r2SCAN gives Zr4PdPt in P4/mcc an ω_p of 2.37 eV, a square root of the mean-square Fermi velocity of 2.05 ×10⁵ m/s, a product of resistivity and mean free path of 19.8 ×10⁻¹⁶ Ω m², a plasma frequency along the direction where it is lowest of 2.15 eV, a max. plasma freq. of 2.77 eV and a ρ_0λ along the best axis of 16.2 ×10⁻¹⁶ Ω m².
r2SCAN gives Gd3Au7Sn3 in P63/m an ω_p of 2.93 eV, a square root of the mean-square Fermi velocity of 4.01 ×10⁵ m/s, a product of resistivity and mean free path of 25.1 ×10⁻¹⁶ Ω m², a plasma frequency along the direction where it is lowest of 2.81 eV, a max. plasma freq. of 2.99 eV and a ρ_0λ along the best axis of 24.5 ×10⁻¹⁶ Ω m².
r²SCAN+rVV10 gives Y2SnSe in I4_1/amd an ω_p of 2.12 eV, a square root of the mean-square Fermi velocity of 5.28 ×10⁵ m/s, a product of resistivity and mean free path of 60.3 ×10⁻¹⁶ Ω m², a plasma frequency along the direction where it is lowest of 2.07 eV, a max. plasma freq. of 2.20 eV and a ρ_0λ along the best axis of 55.6 ×10⁻¹⁶ Ω m².
r2SCAN gives TmRu4B4 in I41/acd an ω_p of 2.14 eV, a square root of the mean-square Fermi velocity of 1.57 ×10⁵ m/s, a product of resistivity and mean free path of 18.2 ×10⁻¹⁶ Ω m², a plasma frequency along the direction where it is lowest of 1.80 eV, a max. plasma freq. of 2.29 eV and a ρ_0λ along the best axis of 16.1 ×10⁻¹⁶ Ω m².
r2SCAN gives IrAl3 in P4_2/mnm an ω_p of 0.78 eV, a square root of the mean-square Fermi velocity of 2.64 ×10⁵ m/s, a product of resistivity and mean free path of 231 ×10⁻¹⁶ Ω m², a plasma frequency along the direction where it is lowest of 0.70 eV, a max. plasma freq. of 0.91 eV and a ρ_0λ along the best axis of 173 ×10⁻¹⁶ Ω m².
r2SCAN predicts that Ca10Si6F in I-42m has an ω_p of 0.85 eV, a square root of the mean-square Fermi velocity of 1.09 ×10⁵ m/s, a product of resistivity and mean free path of 83.2 ×10⁻¹⁶ Ω m², a plasma frequency along the direction where it is lowest of 0.82 eV, a max. plasma freq. of 0.87 eV and a ρ_0λ along the best axis of 80.3 ×10⁻¹⁶ Ω m².
r2SCAN gives ScCuB4 in Pbam an ω_p of 3.81 eV, a square root of the mean-square Fermi velocity of 4.12 ×10⁵ m/s, a product of resistivity and mean free path of 15.5 ×10⁻¹⁶ Ω m², a plasma frequency along the direction where it is lowest of 2.47 eV, a max. plasma freq. of 5.42 eV and a ρ_0λ along the best axis of 8.34 ×10⁻¹⁶ Ω m².
r2SCAN predicts that BaCu2In in P6_3/mmc has an ω_p of 4.75 eV, a square root of the mean-square Fermi velocity of 6.31 ×10⁵ m/s, a product of resistivity and mean free path of 15.8 ×10⁻¹⁶ Ω m², a plasma frequency along the direction where it is lowest of 2.18 eV, a max. plasma freq. of 5.61 eV and a ρ_0λ along the best axis of 11.9 ×10⁻¹⁶ Ω m².
r2SCAN gives PdAgAl2 in P4/mmm an ω_p of 7.40 eV, a square root of the mean-square Fermi velocity of 12.6 ×10⁵ m/s, a product of resistivity and mean free path of 11.6 ×10⁻¹⁶ Ω m², a plasma frequency along the direction where it is lowest of 6.98 eV, a max. plasma freq. of 7.60 eV and a ρ_0λ along the best axis of 11.0 ×10⁻¹⁶ Ω m².
r2SCAN predicts that Cu3V(PO4)4 in Pm has an ω_p of 0.74 eV, a square root of the mean-square Fermi velocity of 1.77 ×10⁵ m/s, a product of resistivity and mean free path of 173 ×10⁻¹⁶ Ω m², a plasma frequency along the direction where it is lowest of 0.02 eV, a max. plasma freq. of 1.07 eV and a ρ_0λ along the best axis of 81.6 ×10⁻¹⁶ Ω m².
r²SCAN+rVV10 predicts that PtBi3 in Im-3 has an ω_p of 3.58 eV, a square root of the mean-square Fermi velocity of 5.20 ×10⁵ m/s and a product of resistivity and mean free path of 22.2 ×10⁻¹⁶ Ω m².
r2SCAN gives Hf2Nb2Au in I4/mmm an ω_p of 4.63 eV, a square root of the mean-square Fermi velocity of 4.54 ×10⁵ m/s, a product of resistivity and mean free path of 10.7 ×10⁻¹⁶ Ω m², a plasma frequency along the direction where it is lowest of 3.73 eV, a max. plasma freq. of 5.02 eV and a ρ_0λ along the best axis of 8.99 ×10⁻¹⁶ Ω m².